When In2Ga2SbTe3 (Imm2) is calculated with PBEsol, the formation enthalpy is -0.18 eV/atom.

When HfTiIr2Co2Ga2 (P-4m2) is calculated with LDA (remark: doubtful: it relaxed to a cell whose proportions differ from the given one's by over 8%), the formation enthalpy is -0.68 eV/atom.

When FePt₃Ni₂ (P1) (atomic ordering with P1 symmetry) is calculated with HSE06 (remark: doubtful: it includes the strain energy of another functional's geometry), the formation enthalpy is -0.37 eV/atom.

When Ba₂InO₄ (I4/mmm) is calculated with r2SCAN, the formation enthalpy is -2.26 eV/atom.

We ran LDA on SnBr₂I₂ (C2/c) (remark: doubtful: it includes the strain energy of another functional's geometry) and found that its formation enthalpy is -0.88 eV/atom.

When MgZn3Se3Te (R3m) is calculated with MACE-MPA-0 (machine-learned potential), the formation enthalpy is -0.78 eV/atom.

When SrMnSb₂ (P4/nmm) is calculated with PBEsol, the formation enthalpy is -0.49 eV/atom.

We ran PBEsol on MgHg₂Se₃ (Cc) and found that its formation enthalpy is -0.52 eV/atom.

When Al4C3 (R-3m) is measured, the formation enthalpy is -215.8 kJ/mol (298 K). We ran r2SCAN on rhombohedral Al₄C₃ and found that its formation enthalpy is -0.29 eV/atom.

When Nb11V (Cmmm) is calculated with PET-OMat-S (machine-learned potential), the formation enthalpy is 0.02 eV/atom.

We ran RPA@r2SCAN on HfSbS4 (C2/m) and found that its formation enthalpy is -1.01 eV/atom.

We ran SCAN on RuPtP (F-43m) (remark: doubtful: it includes the strain energy of another functional's geometry) and found that its formation enthalpy is -0.59 eV/atom.

When VS₂H (R3m) is calculated with r2SCAN (remark: doubtful: it includes the strain energy of another functional's geometry), the formation enthalpy is -0.71 eV/atom.

When TiWCo₅RuAl₄ (Pmmm) is calculated with MACE-MPA-0 (machine-learned potential), the formation enthalpy is -0.43 eV/atom.

In the lab, Bi2Te3 (R-3m) shows a formation enthalpy of -77.4 kJ/mol (298 K). We ran r2SCAN on Bi₂Te₃ (R3̄c) and found that its formation enthalpy is -0.17 eV/atom.

We ran r2SCAN on ZrV2 (P6/mmm) and found that its formation enthalpy is 0.35 eV/atom.